DFT results

HgIn<sub>2</sub>Te<sub>3</sub>I<sub>2</sub> (C2, no. 5) | r2SCAN+rVV10 | bulk modulus: 19 GPa
Al<sub>2</sub>O<sub>2</sub>(CO<sub>3</sub>) (P-1, no. 2) | r2SCAN+rVV10 | calculated band gap: 5.51 eV
YFe<sub>2</sub>Ge<sub>2</sub> (102) (I4/mmm, no. 139) | r2SCAN | work function: 3.81 eV
Zr<sub>2</sub>TaSe (P4/nmm, no. 129) | r2SCAN | bulk modulus: 57 GPa